Simulation summary

formula & symmetry & method & remark & alloy formation enthalpy from the C2 parent compounds Li2Nb2N3F3 and Ag2Nb2N3F3 [meV per atom] \\
\hline
LiAgNb2N3F3 & C2 & SevenNet-0 (machine-learned potential) & doubtful: the cell and its end members may not have kept one structure & -2.860 \\